Relaxed structures from a DFT study of interstitial N in Al8SbAs7 (F-43m)

They can include metastable forms and reference structures, such as a clean host or a free molecule. Learned potentials proposed many of the starting structures, and made any amorphous part.

A periodic cell (Al32As28NSb4, charge -3), relaxed in r2SCAN:
65
Lattice="0 11.485 0 -11.485 0 0 0 0 11.485" pbc="T T T"
As -8.593 2.864 0.018
As -2.851 8.604 0.019
As -8.59 8.61 0.17
Al -10.003 1.446 1.442
Al -4.293 1.421 1.428
Al -7.178 4.279 1.442
Al -1.415 4.3 1.418
Al -4.269 7.196 1.444
Al -1.436 10.023 1.438
Al -10.038 7.164 1.462
Al -7.157 10.046 1.474
As -8.6 0.021 2.862
As -11.471 2.858 2.854
As -5.729 2.852 2.865
As -8.598 5.702 2.853
As -2.854 5.728 2.856
As -5.699 8.6 2.86
As -0.018 8.603 2.852
As -2.862 11.467 2.864
Al -7.158 7.152 4.249
Al -10.045 10.039 4.247
Al -7.192 1.436 4.287
Al -1.424 1.42 4.294
Al -10.005 4.274 4.268
Al -4.292 4.29 4.295
Al -1.443 7.197 4.272
Al -4.284 10.008 4.284
As -8.602 8.594 5.546
As -2.862 2.85 5.731
As -8.605 2.858 5.7
As -5.728 5.723 5.729
As -2.86 8.601 5.7
As -11.472 11.47 5.729
Sb -11.345 5.854 5.838
Sb -5.873 11.329 5.874
Al -4.286 1.436 7.194
Al -10.047 1.466 7.162
Al -7.156 4.241 7.158
Al -1.443 4.282 7.179
Al -4.248 7.151 7.158
Al -1.473 10.046 7.159
Al -9.699 7.502 7.502
Al -7.516 9.681 7.517
As -2.86 0.022 8.602
As -8.602 0.167 8.602
As -5.7 2.857 8.607
As -0.019 2.866 8.594
As -8.591 5.546 8.592
As -2.853 5.703 8.602
N -8.612 8.59 8.613
As -5.545 8.593 8.602
As -0.169 8.61 8.592
Al -7.502 7.503 9.698
Al -9.7 9.701 9.7
Al -1.44 1.448 10.005
Al -7.16 1.464 10.049
Al -10.035 4.251 10.036
Al -4.268 4.273 10.008
Al -1.46 7.166 10.039
Al -4.247 10.039 10.045
Sb -5.837 5.855 11.347
Sb -11.345 11.364 11.345
As -2.853 2.859 11.475
As -11.462 5.735 11.463
As -5.725 11.47 11.474

A periodic cell (Al32As28NSb4, charge -1), relaxed in r2SCAN with forces of up to 0.22 eV/Å left:
65
Lattice="0 11.485 0 -11.485 0 0 0 0 11.485" pbc="T T T"
Sb -11.36 0.064 0.134
Al -7.148 9.891 1.278
Al -4.349 1.432 1.409
Al -7.226 4.283 1.432
Al -1.496 4.348 1.402
Al -10.085 7.158 1.388
Al -4.238 7.23 1.483
Al -1.497 10.017 1.467
Al -9.908 1.715 1.626
As -2.902 0.013 2.841
As -5.74 2.906 2.822
As -8.641 5.743 2.835
As -5.74 8.566 2.844
As -0.074 8.552 2.83
N -8.817 1.2 2.942
As -0.102 2.987 2.864
As -2.909 5.733 2.863
As -8.273 10.877 3.128
Al -7.467 1.673 4.071
Al -1.58 7.251 4.236
Al -4.356 10.064 4.228
Al -1.442 1.442 4.267
Al -10.065 4.314 4.258
Al -4.329 4.292 4.291
Al -7.193 7.145 4.289
Al -10.095 9.856 4.321
Sb -5.863 0.163 5.646
As -2.888 2.857 5.723
As -5.75 5.731 5.725
As -2.935 8.679 5.71
As -11.455 11.475 5.661
As -8.664 2.975 5.765
Sb -0.073 5.801 5.756
As -8.635 8.51 5.788
Al -10.058 1.447 7.125
Al -4.331 7.196 7.136
Al -7.244 10.029 7.146
Al -1.436 10.086 7.12
Al -4.268 1.469 7.23
Al -1.523 4.239 7.218
Al -7.19 4.321 7.173
Al -10.024 7.213 7.284
As -8.632 0.009 8.572
As -2.836 0.009 8.618
As -5.754 2.876 8.6
As -0.019 2.858 8.589
As -8.628 5.717 8.6
As -2.895 5.762 8.582
As -5.753 8.654 8.553
As -0.034 8.656 8.601
Al -7.239 7.228 9.905
Al -7.208 1.442 10.02
Al -1.437 1.473 10.046
Al -10.079 4.312 10.011
Al -4.26 4.25 9.967
Al -1.457 7.194 10.021
Al -10.017 10.034 9.982
Al -4.316 10.065 10.014
As -8.619 2.932 11.412
As -0.039 5.74 11.437
Sb -5.732 5.785 11.434
As -8.654 8.548 11.372
As -5.771 11.479 11.44
As -2.892 2.865 11.464
As -2.88 8.635 11.457

A periodic cell (Al32As28NSb4, charge -1, atomic moments summing to 1 μB), relaxed in r2SCAN with forces of up to 0.10 eV/Å left:
65
Lattice="0 11.485 0 -11.485 0 0 0 0 11.485" pbc="T T T"
As -5.741 0.001 0.006
As -8.606 2.873 0.022
As -2.869 2.872 0.005
As -2.868 8.62 0.02
As -8.608 8.617 0.211
Al -4.31 1.433 1.439
Al -1.427 4.315 1.429
Al -9.966 1.467 1.476
Al -7.224 4.263 1.479
Al -10.071 7.155 1.491
Al -4.274 7.26 1.474
Al -1.479 10.002 1.48
Al -7.152 10.075 1.503
As -8.607 0.024 2.887
As -2.873 0.008 2.875
As -5.736 2.868 2.876
As -0.002 2.874 2.869
As -8.607 5.72 2.87
As -2.869 5.739 2.868
As -5.716 8.62 2.886
As -0.021 8.62 2.87
Al -7.193 1.446 4.296
Al -1.437 1.434 4.31
Al -9.968 4.268 4.278
Al -4.307 4.305 4.309
Al -7.162 7.16 4.269
Al -1.474 7.259 4.276
Al -4.294 10.034 4.295
Al -10.067 10.064 4.269
As -8.624 8.602 5.552
As -0.006 0.001 5.742
As -8.605 2.856 5.718
As -2.874 2.868 5.736
As -5.74 5.735 5.741
As -2.885 8.62 5.717
Sb -11.395 5.835 5.838
Sb -5.88 11.347 5.881
Al -4.295 1.447 7.193
Al -10.066 1.473 7.163
Al -7.153 4.243 7.153
Al -1.478 4.265 7.224
Al -4.268 7.16 7.163
Al -1.502 10.074 7.153
Al -9.684 7.544 7.522
Al -7.512 9.713 7.512
As -2.887 0.025 8.606
As -8.62 0.188 8.62
As -5.718 2.856 8.605
As -0.022 2.874 8.605
As -8.612 5.533 8.61
As -2.869 5.721 8.606
N -8.614 8.615 8.616
As -5.553 8.602 8.624
As -0.209 8.614 8.605
Al -7.52 7.543 9.688
Al -9.687 9.709 9.688
Al -1.476 1.468 9.967
Al -4.275 4.266 9.968
Al -7.163 1.473 10.066
Al -10.071 4.252 10.071
Al -1.489 7.156 10.07
Al -4.269 10.064 10.066
Sb -5.835 5.833 11.395
Sb -11.395 11.391 11.396
As -11.48 5.747 11.48

A periodic cell (Al32As28NSb4, charge +1), relaxed in r2SCAN with forces of up to 0.20 eV/Å left:
65
Lattice="0 11.485 0 -11.485 0 0 0 0 11.485" pbc="T T T"
As -5.751 0.023 0.031
As -2.874 2.9 0.038
As -0.013 5.773 0.009
As -8.622 8.642 0.011
Sb -5.843 5.668 0.123
Al -4.115 1.247 1.403
Al -10.048 1.489 1.441
Al -10.066 7.195 1.435
Al -7.179 10.057 1.442
Al -1.409 4.327 1.455
Al -4.286 7.218 1.498
Al -1.433 9.922 1.454
Al -7.42 4.151 1.639
As -8.727 11.417 2.839
As -11.462 2.896 2.884
N -6.881 2.937 2.883
As -2.871 5.746 2.881
As -8.672 5.814 2.905
As -5.74 8.639 2.881
As -0.001 8.588 2.881
As -2.693 11.422 2.882
As -5.177 2.456 3.322
Al -7.714 1.772 4.023
Al -4.218 10.035 4.201
Al -1.349 1.444 4.345
Al -10.055 4.343 4.296
Al -7.166 7.187 4.302
Al -1.537 7.277 4.269
Al -10.103 10.028 4.333
Al -4.111 4.375 4.532
Sb -5.675 0.354 5.436
As -8.579 8.66 5.724
As -5.753 5.744 5.756
Sb -0.032 5.84 5.8
As -2.927 8.656 5.767
As -11.478 11.474 5.789
As -8.739 2.947 5.858
As -2.69 2.905 5.855
Al -7.235 10.132 7.136
Al -10.109 1.445 7.242
Al -4.213 1.582 7.238
Al -7.182 4.34 7.213
Al -4.34 7.199 7.197
Al -1.458 10.065 7.196
Al -9.964 7.301 7.258
Al -1.431 4.33 7.355
As -2.919 0.011 8.61
As -8.58 0.059 8.607
As -5.739 2.903 8.628
As -8.618 5.774 8.631
As -0.01 8.643 8.626
As -5.768 8.692 8.573
As 0.001 2.9 8.686
As -2.915 5.781 8.663
Al -1.538 1.512 9.993
Al -7.238 7.25 10.022
Al -9.965 10.013 9.967
Al -7.164 1.48 10.077
Al -10.061 4.347 10.076
Al -4.293 4.286 10.055
Al -1.446 7.197 10.063
Al -4.335 10.066 10.063
Sb -0.027 11.473 11.431
As -8.663 2.878 11.456
As -2.905 8.606 11.483

A periodic cell (Al32As28NSb4, charge -2, atomic moments summing to 0.5 μB), relaxed in r2SCAN with forces of up to 0.18 eV/Å left:
65
Lattice="0 11.485 0 -11.485 0 0 0 0 11.485" pbc="T T T"
As -8.592 2.862 0.015
As -2.852 8.606 0.015
As -8.591 8.606 0.181
Al -9.981 1.448 1.449
Al -4.294 1.421 1.427
Al -1.415 4.3 1.417
Al -1.447 10.013 1.446
Al -7.192 4.269 1.452
Al -10.047 7.156 1.466
Al -4.268 7.22 1.451
Al -7.149 10.055 1.478
As -8.596 0.019 2.867
As -11.471 2.86 2.856
As -5.727 2.854 2.863
As -8.596 5.708 2.853
As -2.854 5.729 2.857
As -5.703 8.605 2.865
As -0.015 8.607 2.85
As -2.86 11.472 2.862
Al -10.049 10.044 4.248
Al -7.186 1.437 4.286
Al -1.425 1.421 4.295
Al -9.974 4.263 4.265
Al -4.293 4.29 4.294
Al -7.152 7.149 4.252
Al -1.451 7.226 4.268
Al -4.283 10.015 4.282
As -8.604 8.593 5.541
As -8.599 2.85 5.707
As -2.861 2.854 5.727
As -5.726 5.721 5.727
As -2.866 8.607 5.705
As -11.474 11.471 5.726
Sb -11.362 5.835 5.831
Sb -5.871 11.33 5.871
Al -4.287 1.437 7.189
Al -10.051 1.461 7.158
Al -7.147 4.237 7.151
Al -1.456 4.267 7.199
Al -4.253 7.149 7.154
Al -1.478 10.056 7.15
Al -9.684 7.515 7.504
Al -7.506 9.691 7.508
As -2.866 0.02 8.597
As -8.603 0.17 8.604
As -5.703 2.852 8.604
As -0.015 2.861 8.594
As -8.597 5.532 8.597
As -2.856 5.708 8.6
N -8.603 8.595 8.607
As -5.54 8.594 8.605
As -0.181 8.605 8.593
Al -7.5 7.514 9.689
Al -9.685 9.699 9.69
Al -1.45 1.45 9.985
Al -10.049 4.242 10.05
Al -4.264 4.264 9.986
Al -1.467 7.154 10.05
Al -4.248 10.045 10.049
Al -7.156 1.461 10.052
Sb -5.833 5.839 11.357
Sb -11.357 11.367 11.354
As -2.853 2.859 11.476
As -11.465 5.733 11.466
As -5.724 11.471 11.475

A periodic cell (Al32As28NSb4, atomic moments summing to 0.5 μB), relaxed in r2SCAN with forces of up to 0.27 eV/Å left:
65
Lattice="0 11.485 0 -11.485 0 0 0 0 11.485" pbc="T T T"
Sb -11.358 0.08 0.125
Al -7.048 9.865 1.285
Al -4.327 1.443 1.417
Al -7.218 4.311 1.413
Al -1.476 4.334 1.403
Al -10.078 7.15 1.407
Al -4.209 7.211 1.445
Al -1.478 10.023 1.468
Al -9.877 1.716 1.623
As -2.891 0.008 2.841
As -5.713 2.957 2.807
As -8.635 5.737 2.841
As -5.705 8.517 2.845
As -0.062 8.556 2.844
N -8.733 1.175 2.919
As -0.077 2.964 2.87
As -2.89 5.735 2.851
As -8.44 10.848 3.034
Al -7.455 1.802 4.059
Al -1.58 7.25 4.241
Al -4.323 10.028 4.204
Al -1.446 1.442 4.268
Al -10.07 4.324 4.263
Al -4.312 4.322 4.294
Al -7.191 7.13 4.296
Al -10.171 9.836 4.428
Sb -5.958 0.087 5.53
As 0 0.005 5.704
As -2.9 2.85 5.713
As -5.743 5.74 5.737
As -2.928 8.676 5.723
As -8.675 2.994 5.786
Sb -0.084 5.793 5.76
As -8.638 8.496 5.796
Al -10.059 1.446 7.148
Al -4.338 1.461 7.144
Al -1.532 4.227 7.222
Al -7.19 4.345 7.188
Al -4.326 7.196 7.15
Al -7.27 10.016 7.163
Al -1.454 10.079 7.152
Al -10.043 7.204 7.292
As -8.633 0.008 8.584
As -2.888 0.023 8.583
As -5.766 2.857 8.578
As -0.017 2.863 8.594
As -8.635 5.734 8.619
As -2.89 5.757 8.586
As -5.754 8.662 8.555
As -0.03 8.657 8.618
Al -4.256 4.23 9.945
Al -7.242 7.249 9.919
Al -7.206 1.439 10.024
Al -1.458 1.477 10.024
Al -10.082 4.316 10.024
Al -1.452 7.188 10.028
Al -10.01 10.031 10.002
Al -4.315 10.068 10.014
As -8.606 2.935 11.414
Sb -5.72 5.783 11.401
As -8.642 8.566 11.424
As -5.752 0.011 11.454
As -2.887 2.867 11.461
As -0.032 5.745 11.45
As -2.863 8.648 11.453

A periodic cell (Al32As28NSb4, charge +1), relaxed in r2SCAN with forces of up to 0.16 eV/Å left:
65
Lattice="0 11.485 0 -11.485 0 0 0 0 11.485" pbc="T T T"
As -8.648 2.864 0.002
As -2.911 2.868 0
As -0.028 5.766 0.004
As -8.645 8.602 0
As -5.745 11.481 0.002
Sb -5.632 5.882 0.059
N -2.886 8.632 1.157
Al -4.334 1.435 1.448
Al -1.499 4.333 1.408
Al -10.074 7.176 1.449
Al -7.178 10.012 1.408
Al -10.028 1.485 1.509
Al -7.206 4.305 1.483
Al -4.121 7.392 1.653
Al -1.749 9.764 2.017
As -0.087 2.832 2.814
As -8.682 11.424 2.811
As -5.775 2.871 2.867
As -8.641 5.735 2.867
As -2.897 5.699 2.917
As -5.815 8.613 2.919
As -2.986 0.076 3.036
As -11.435 8.525 3.034
Al -7.313 1.499 4.199
Al -10.011 4.198 4.203
Al -4.352 4.312 4.316
Al -1.512 7.139 4.33
Al -7.203 7.16 4.318
Al -4.375 10.001 4.331
Al -1.476 1.463 4.37
Al -10.051 10.037 4.37
As -11.482 0.033 5.732
As -8.648 2.861 5.741
As -2.898 2.933 5.742
As -5.776 5.737 5.747
As -8.583 8.613 5.743
As -2.906 8.606 5.733
Sb -5.877 0.028 5.772
Sb -11.483 5.639 5.771
Al -1.449 10.066 7.096
Al -10.074 1.435 7.198
Al -4.336 1.586 7.15
Al -7.199 4.306 7.177
Al -9.926 7.174 7.156
Al -4.336 7.175 7.16
Al -1.511 4.21 7.295
Al -7.305 9.998 7.295
As -2.911 0.103 8.427
As -11.413 8.601 8.427
As -5.776 2.901 8.638
As -8.607 5.727 8.638
As -2.89 5.76 8.607
As -5.752 8.622 8.605
As -8.681 0.013 8.684
As -0.014 2.827 8.681
Al -1.265 7.13 9.849
Al -4.379 10.245 9.847
Al -1.581 1.458 9.983
Al -4.277 4.288 10.017
Al -7.227 7.235 10.015
Al -10.053 9.93 9.981
Al -7.19 1.436 10.066
Al -10.078 4.318 10.066
As -2.472 9.037 10.907
Sb -0.483 11.025 11.452

A periodic cell (Al32As28NSb4, charge -1), relaxed in r2SCAN with forces of up to 0.15 eV/Å left:
65
Lattice="0 11.485 0 -11.485 0 0 0 0 11.485" pbc="T T T"
As -8.541 2.871 0.014
As -2.923 2.891 0.026
Sb -5.774 5.775 0.01
Al -4.302 1.425 1.425
Al -10.037 1.483 1.401
Al -1.43 4.3 1.394
Al -10.066 7.175 1.407
Al -7.186 10.057 1.409
Al -7.222 4.247 1.514
Al -4.232 7.238 1.481
Al -1.456 9.978 1.483
As -11.481 2.875 2.839
As -5.725 2.862 2.84
As -5.75 8.615 2.845
As -8.652 11.483 2.815
As -8.639 5.746 2.863
As -2.848 5.739 2.851
As 0 8.569 2.896
As -2.858 11.476 2.852
Al -7.223 1.475 4.168
Al -4.235 9.981 4.223
Al -1.438 1.445 4.284
Al -10.009 4.244 4.255
Al -4.329 4.314 4.253
Al -7.189 7.178 4.284
Al -1.461 7.154 4.309
Al -10.063 10.053 4.292
As -2.949 2.858 5.644
As -11.474 0.029 5.726
As -8.53 2.88 5.657
As -5.732 5.766 5.699
As -8.636 8.597 5.717
As -2.85 8.611 5.723
Sb -5.774 11.451 5.689
Sb -0.051 5.585 5.88
Al -9.886 1.396 7.074
Al -7.14 4.321 7.14
Al -4.271 1.462 7.176
Al -10.008 7.208 7.218
Al -4.329 7.21 7.151
Al -7.221 9.947 7.215
Al -1.431 10.067 7.16
Al -1.716 4.131 7.332
As -5.723 2.878 8.586
N -1.269 2.922 8.557
As -8.53 5.804 8.582
As -2.951 5.818 8.607
As -11.48 8.625 8.585
As -5.723 8.626 8.602
As -8.538 11.449 8.588
As -2.922 11.439 8.568
As -10.915 2.58 8.877
Al -1.656 1.659 9.804
Al -7.136 1.429 10.033
Al -4.27 4.286 10.003
Al -1.435 7.178 10.015
Al -7.224 7.296 9.986
Al -4.298 10.04 10.038
Al -10.034 10.061 9.976
Al -9.885 4.383 10.065
Sb -0.142 0.073 11.386
As -11.473 5.734 11.433
As -8.649 8.65 11.466
As -2.855 8.608 11.469
As -5.723 11.473 11.473

A periodic cell (Al32As28NSb4, charge +1), relaxed in r2SCAN with forces of up to 0.37 eV/Å left:
65
Lattice="0 11.485 0 -11.485 0 0 0 0 11.485" pbc="T T T"
Sb -0.395 0.364 0.045
As -2.898 8.605 0.006
As -2.439 2.403 0.539
Al -10.059 7.166 1.414
Al -7.188 10.031 1.405
Al -10.026 1.538 1.513
Al -7.203 4.239 1.459
Al -4.267 7.174 1.461
Al -1.564 10 1.524
Al -4.361 1.214 1.622
Al -1.239 4.328 1.621
As -8.587 5.745 2.833
As -11.482 8.63 2.819
As -5.767 8.566 2.83
As -8.655 11.452 2.809
As -5.73 2.852 2.871
As -2.879 5.695 2.862
As -11.401 2.859 3.05
As -2.895 11.376 3.048
Al -7.278 1.472 4.192
Al -1.501 7.238 4.193
Al -9.906 4.297 4.31
Al -4.315 4.286 4.33
Al -7.186 7.164 4.302
Al -4.319 9.879 4.307
Al -10.061 10.036 4.294
Al -1.439 1.401 4.39
As -8.574 2.865 5.737
As -5.761 5.73 5.727
Sb -11.458 5.816 5.708
As -2.895 8.532 5.726
As -8.632 8.607 5.735
Sb -5.837 11.434 5.698
As -2.881 2.866 5.766
As -11.47 11.444 5.754
Al -10.025 1.424 7.12
Al -1.454 9.983 7.103
Al -4.349 1.458 7.157
Al -7.188 4.309 7.164
Al -1.478 4.326 7.173
Al -4.337 7.151 7.166
Al -10.004 7.275 7.274
Al -7.287 9.977 7.263
As -11.404 2.931 8.483
As -2.964 11.367 8.454
As -8.65 0.032 8.647
As -5.8 2.851 8.557
As -8.633 5.739 8.605
As -2.869 5.782 8.572
As -5.765 8.598 8.605
As -0.062 8.637 8.66
Al -1.766 1.717 9.443
Al -4.122 4.098 9.816
Al -10.05 4.306 10.05
Al -7.226 7.195 9.99
Al -4.33 10.021 10.042
Al -10.09 10.08 9.977
Al -7.171 1.449 10.064
Al -1.476 7.153 10.077
N -2.917 2.837 10.307
Sb -5.641 5.614 11.397
As -8.627 2.868 11.483
As -0.008 5.715 11.482
As -8.676 8.651 11.459
As -5.734 11.468 11.475

A periodic cell (Al64As56NSb8, charge +1), relaxed in r2SCAN with forces of up to 0.11 eV/Å left:
129
Lattice="-11.485 0 11.485 0 11.485 11.485 -11.485 11.485 0" pbc="T T T"
As -2.875 2.878 0.022
Sb -5.753 5.755 0.015
As -8.601 8.602 0.013
Sb -11.48 11.482 0.011
As -2.872 0.012 2.859
As -5.748 2.887 2.875
As -2.884 5.749 2.882
As -8.618 5.759 2.91
As -11.468 8.607 2.868
As -5.755 8.617 2.909
As -8.606 11.469 2.866
Al -4.33 4.33 4.319
Al -7.185 7.189 4.341
Al -10.045 10.048 4.307
Al -12.923 12.927 4.299
As -2.882 2.881 5.724
As -11.484 11.484 5.715
As -8.586 2.858 5.801
Sb -11.487 5.788 5.817
As -5.754 5.758 5.762
As -8.628 8.63 5.778
As -2.856 8.585 5.805
Sb -5.792 11.49 5.822
Al -12.937 10.033 7.095
Al -10.034 12.937 7.097
Al -15.815 12.968 7.145
Al -12.967 15.814 7.142
Al -7.181 4.327 7.189
Al -4.325 7.184 7.194
Al -9.986 7.282 7.308
Al -7.287 9.988 7.316
As -14.441 11.401 8.465
As -11.408 14.438 8.464
As -11.472 2.869 8.643
As -5.785 2.859 8.563
As -14.368 5.754 8.634
As -8.615 5.751 8.648
As -2.855 5.782 8.563
As -20.071 11.474 8.642
As -2.868 11.473 8.643
As -5.755 14.367 8.637
As -8.611 17.22 8.607
As -11.471 20.076 8.644
As -5.753 8.617 8.652
As -11.552 8.668 8.655
As -8.672 11.556 8.664
Al -13.203 13.199 9.483
Al -15.577 15.578 9.816
Al -7.2 7.199 10.031
Al -15.801 10.04 10.046
Al -10.078 10.071 9.99
Al -10.044 15.799 10.046
Al -10.049 4.313 10.076
Al -12.943 7.174 10.085
Al -4.311 10.053 10.076
Al -18.642 12.929 10.06
Al -7.174 12.946 10.091
Al -12.926 18.646 10.059
N -14.352 14.333 10.323
Sb -17.089 17.088 11.415
As -11.488 5.751 11.495
As -14.369 8.627 11.5
As -8.665 8.667 11.479
As -17.205 11.478 11.492
As -5.749 11.489 11.496
Sb -11.884 11.892 11.528
As -20.086 14.351 11.491
As -8.628 14.373 11.501
As -11.479 17.207 11.492
As -14.351 20.087 11.489
As -13.93 13.934 12.048
Al -12.926 4.326 12.925
Al -10.053 7.183 12.913
Al -18.652 10.043 12.923
Al -7.184 10.06 12.915
Al -4.321 12.928 12.923
Al -15.72 18.673 12.949
Al -10.041 18.655 12.923
Al -15.749 7.246 13.002
Al -13.032 10.023 13.012
Al -21.472 12.98 12.987
Al -10.023 13.038 13.015
Al -18.668 15.716 12.952
Al -7.248 15.756 13.002
Al -12.976 21.471 12.985
Al -15.83 12.705 13.13
Al -12.712 15.838 13.126
As -11.495 2.879 14.348
As -8.573 5.747 14.309
As -5.749 8.578 14.309
As -11.476 8.652 14.322
As -8.655 11.482 14.326
As -17.193 14.337 14.379
As -14.342 17.2 14.38
As -14.358 11.383 14.565
As -11.393 14.362 14.56
Al -12.989 7.277 15.704
Al -18.716 12.958 15.734
Al -7.272 12.995 15.704
Al -21.45 15.744 15.685
Al -12.957 18.717 15.734
Al -15.74 21.456 15.681
Al -10.054 10.055 15.803
Al -15.77 15.771 15.827
Al -18.647 18.649 15.782
Al -15.786 9.922 15.875
Al -12.898 12.9 15.912
Al -9.926 15.783 15.867
Sb -11.446 5.791 17.148
Sb -5.79 11.448 17.146
As -8.604 8.603 17.208
As -20.071 14.374 17.192
As -17.218 17.216 17.22
As -14.378 20.072 17.19
As -11.454 11.457 17.291
As -14.353 14.352 17.282
Al -12.907 10.037 18.708
Al -10.032 12.912 18.707
Al -18.652 15.796 18.657
Al -21.47 18.724 18.717
Al -15.796 18.652 18.654
Al -18.723 21.471 18.713
Al -15.74 12.974 18.77
Al -12.972 15.741 18.768
As -17.222 20.093 20.087
Al -12.98 12.983 21.5
Al -15.74 15.742 21.502
Al -18.72 18.72 21.468
Al -21.465 21.47 21.494

A periodic cell (Al32As28NSb4, charge -1), relaxed in r2SCAN with forces of up to 0.19 eV/Å left:
65
Lattice="0 11.485 0 -11.485 0 0 0 0 11.485" pbc="T T T"
As -5.707 0.004 0.006
As -8.652 2.83 0.019
As -2.854 2.881 0.015
As -0.007 5.779 0.008
As -8.59 8.619 0.018
Sb -0.148 11.32 0.068
Sb -5.643 5.819 0.158
N -2.792 8.606 1.285
Al -7.146 10.047 1.446
Al -10.06 1.406 1.476
Al -4.287 1.441 1.456
Al -7.23 4.237 1.472
Al -1.43 4.324 1.45
Al -10.039 7.187 1.456
Al -4.064 7.381 1.695
Al -1.6 9.857 1.724
As -11.472 2.865 2.863
As -5.74 2.868 2.881
As -8.604 5.73 2.872
As -5.775 8.636 2.938
As -8.604 11.479 2.868
As -2.873 0.07 2.955
As -2.832 5.684 2.959
As -11.396 8.598 2.972
Al -7.234 1.493 4.253
Al -1.419 1.464 4.339
Al -9.974 4.235 4.25
Al -4.309 4.294 4.327
Al -7.175 7.166 4.316
Al -1.436 7.198 4.298
Al -4.266 10.028 4.285
Al -10.005 10.053 4.351
As -11.452 0.025 5.748
As -2.873 2.874 5.739
As -5.744 5.734 5.747
As -8.587 8.6 5.744
As -2.85 8.62 5.74
Sb -5.758 0.029 5.79
As -8.597 2.872 5.768
Sb -11.432 5.704 5.799
Al -10.038 1.438 7.207
Al -4.254 1.552 7.242
Al -1.484 4.199 7.234
Al -7.163 4.316 7.207
Al -9.915 7.218 7.248
Al -4.3 7.174 7.157
Al -7.262 9.988 7.239
Al -1.408 10.066 7.158
As -2.846 0.067 8.549
As -11.413 8.623 8.549
As -8.618 0.002 8.65
As -2.857 5.701 8.551
As -5.759 8.62 8.565
As -11.468 2.86 8.656
As -5.736 2.907 8.666
As -8.561 5.744 8.678
Al -1.361 7.146 9.9
Al -4.333 10.147 9.91
Al -1.483 1.468 10.028
Al -4.242 4.315 10.049
Al -10.005 9.985 10.025
Al -7.169 1.436 10.079
Al -10.047 4.32 10.086
Al -7.147 7.234 10.06
As -3.166 8.334 10.928

A periodic cell (Al64As56NSb8, charge -2, atomic moments summing to 0.5 μB), relaxed in r2SCAN with forces of up to 0.22 eV/Å left:
129
Lattice="-11.485 0 11.485 0 11.485 11.485 -11.485 11.485 0" pbc="T T T"
As -8.624 8.621 0.195
As -0.011 2.865 2.872
As -8.599 5.722 2.878
As -2.88 5.733 2.872
As -11.495 8.612 2.889
As -5.726 8.598 2.877
As -8.619 11.5 2.89
Al -4.306 4.295 4.301
Al -7.171 7.171 4.304
Al -10.059 10.06 4.312
Al -12.924 12.917 4.306
As -8.608 2.887 5.726
As -5.739 5.736 5.736
As -14.343 8.613 5.734
As -8.615 8.612 5.734
As -2.877 8.597 5.725
As -11.492 11.486 5.745
As -14.357 14.346 5.738
As -8.628 14.345 5.725
Al -7.172 4.313 7.171
Al -9.995 7.237 7.236
Al -4.305 7.169 7.166
Al -7.237 9.994 7.235
Al -12.92 10.055 7.176
Al -15.765 12.947 7.215
Al -10.058 12.924 7.172
Al -12.934 15.772 7.182
As -8.616 0.206 8.617
As -11.505 2.887 8.619
As -5.727 2.889 8.609
As -14.352 5.721 8.63
As -8.618 5.735 8.617
As -2.879 5.722 8.597
As -17.037 8.618 8.608
As -11.496 8.608 8.62
As -5.736 8.609 8.61
As -0.194 8.62 8.624
As -14.341 11.499 8.611
As -8.618 11.491 8.613
As -2.891 11.498 8.618
As -11.503 14.345 8.603
As -5.728 14.344 8.625
As -8.615 17.04 8.614
Al -7.236 7.237 9.994
Al -9.995 9.993 9.994
Al -12.979 12.984 9.987
Al -15.722 15.732 9.986
Al -10.061 4.309 10.06
Al -12.929 7.169 10.061
Al -15.744 10.061 10.06
Al -4.316 10.058 10.056
Al -7.176 12.922 10.055
Al -18.641 12.979 10.074
Al -10.056 15.74 10.056
Al -12.969 18.644 10.058
As -8.62 2.888 11.505
As -11.492 5.737 11.49
As -14.353 8.6 11.503
As -8.622 8.607 11.494
As -2.89 8.613 11.494
As -17.237 11.472 11.48
Sb -11.491 11.486 11.492
As -5.749 11.484 11.489
As -14.358 14.35 11.499
As -8.603 14.344 11.502
As -2.877 14.35 11.49
Sb -17.224 17.221 11.489
As -11.475 17.229 11.474
Al -12.931 4.302 12.926
Al -15.782 7.176 12.931
Al -10.064 7.168 12.928
Al -7.178 10.053 12.918
Al -15.803 12.9 12.91
Al -4.309 12.916 12.919
Al -12.904 15.801 12.904
Al -7.185 15.775 12.93
Al -12.943 21.474 12.942
Al -12.983 9.976 12.985
Al -18.654 10.061 12.974
Al -21.498 12.951 12.954
Al -9.986 12.984 12.979
Al -18.726 15.733 12.992
Al -10.06 18.644 12.968
Al -15.73 18.721 12.986
As -5.736 8.612 14.343
As -8.61 11.498 14.341
As -8.632 5.721 14.352
As -11.504 8.598 14.355
As -14.357 11.486 14.358
As -11.499 14.349 14.357
As -5.741 14.347 14.351
As -17.214 14.351 14.355
As -14.356 17.207 14.354
As -14.359 22.961 14.356
Al -15.73 9.976 15.731
Al -10.06 10.059 15.744
Al -18.727 12.987 15.735
Al -9.987 15.731 15.722
Al -18.657 18.643 15.747
Al -12.987 18.72 15.729
Al -12.936 7.171 15.779
Al -12.909 12.9 15.804
Al -7.212 12.947 15.763
Al -21.534 15.775 15.782
Al -15.808 15.802 15.807
Al -15.777 21.48 15.775
As -8.607 8.617 17.037
Sb -17.223 11.486 17.222
As -11.479 11.471 17.236
As -14.356 14.35 17.213
As -17.24 17.226 17.238
Sb -11.489 17.221 17.223
Sb -22.825 17.372 17.378
Sb -17.353 22.861 17.353
Al -10.074 12.978 18.64
Al -12.973 10.059 18.654
Al -15.735 12.986 18.726
Al -18.659 15.739 18.657
Al -12.993 15.733 18.726
Al -15.749 18.644 18.655
Al -21.191 18.999 19.006
Al -19.008 21.168 19.01
N -20.099 20.087 20.098
Al -19.006 18.999 21.191
Al -21.182 21.164 21.182
Al -12.955 12.949 21.496
Al -15.786 15.776 21.528
Sb -17.38 17.373 22.821
Sb -22.856 22.867 22.856
